Computed values

At the DFT-r2SCAN level, Ru2CoSn (Fm-3m) (remark: doubtful) shows a polycrystalline longitudinal sound velocity of 5.400 km s⁻¹, a polycrystalline shear wave velocity of 2.666 km s⁻¹ and a Debye temperature (elastic) of 363.0 K.

At the PET-MAD-S 1.6 (machine-learned potential) level, SnS (Fm-3m) (at the lattice parameters of PbS) shows a polycrystalline longitudinal sound velocity of 3.978 km s⁻¹, a polycrystalline shear wave velocity of 2.332 km s⁻¹ and a Debye temperature (elastic) of 257.3 K. In experiments on unstrained SnS (Pnma), the longitudinal speed of sound is 3715 m/s, or 3.715 km/s (ultrasonic pulse echo) and the transverse speed of sound is 1701 m/s (ultrasonic pulse echo). In experiments on unstrained SnS (orthorhombic layer, Pnma), the Debye temperature is 300 K (calorimetric, three-dimensional Debye fit over narrow temperature range).

According to PET-OMAD-S (machine-learned potential), InC (Fm-3m) has a polycrystalline longitudinal sound velocity of 5.817 km s⁻¹, a polycrystalline shear wave velocity of 3.254 km s⁻¹ and a Debye temperature (elastic) of 451.7 K.

At the PET-MAD-S 1.6 (machine-learned potential) level, rock-salt SiC (Fm-3m) shows a polycrystalline longitudinal sound velocity of 12.04 km s⁻¹, a polycrystalline shear wave velocity of 7.875 km s⁻¹ and a Debye temperature (elastic) of 1274 K. Experiment gives SiC (3C, F-43m) a Debye temperature of 1200 K. Experiment gives SiC (P63mc) a transverse speed of sound of 7.64 km/s (ceramic, pressureless sintered Enhanced Hexoloy, residual porosity, density 3.156 g/cm3, ultrasonic). Experiment gives SiC (phase not stated) a longitudinal speed of sound of 13.06 km/s.

According to PET-OMat-S (machine-learned potential), ScNiSb (F-43m) (on the lattice of LuNiSb) has a polycrystalline longitudinal sound velocity of 4.942 km s⁻¹, a polycrystalline shear wave velocity of 3.021 km s⁻¹ and a Debye temperature (elastic) of 363.4 K.

According to CHGNet 0.3.0 (machine-learned potential), cubic perovskite MgSnO3 has a polycrystalline longitudinal sound velocity of 7.419 km s⁻¹, a polycrystalline shear wave velocity of 3.258 km s⁻¹ and a Debye temperature (elastic) of 464.8 K.

According to SevenNet-l3i5 (machine-learned potential), KLaTi2O6 (Fm-3m) has a polycrystalline longitudinal sound velocity of 7.710 km s⁻¹, a polycrystalline shear wave velocity of 4.374 km s⁻¹ and a Debye temperature (elastic) of 629.6 K.

At the PET-OMat-S (machine-learned potential) level, rock-salt HfN (Fm-3m) shows a polycrystalline longitudinal sound velocity of 5.634 km s⁻¹, a polycrystalline shear wave velocity of 3.143 km s⁻¹ and a Debye temperature (elastic) of 459.6 K. Measurements on it find a Debye temperature of 291 K (NaCl type, 298 K, diffraction, X-ray Debye-Waller factors).

At the DFT-PBEsol level, ThSn3 (Pm-3m) (at the lattice parameters of ThRh3) shows a polycrystalline longitudinal sound velocity of 6.630 km s⁻¹, a polycrystalline shear wave velocity of 3.415 km s⁻¹ and a Debye temperature (elastic) of 444.1 K.

According to rev-vdW-DF2, LaPb3 (Pm-3m) (at the lattice parameters of LaSn3) has a polycrystalline longitudinal sound velocity of 3.004 km s⁻¹, a polycrystalline shear wave velocity of 1.498 km s⁻¹ and a Debye temperature (elastic) of 163.1 K.

At the GFN1-xTB (tight binding) level, SnSi7C8 (Pm) shows a polycrystalline longitudinal sound velocity of 9.911 km s⁻¹, a polycrystalline shear wave velocity of 5.800 km s⁻¹ and a Debye temperature (elastic) of 848.1 K.

At the MACE-MPA-0 (machine-learned potential) level, CoTi2O4 (Fd-3m) shows a polycrystalline longitudinal sound velocity of 6.923 km s⁻¹, a polycrystalline shear wave velocity of 3.158 km s⁻¹ and a Debye temperature (elastic) of 475.7 K.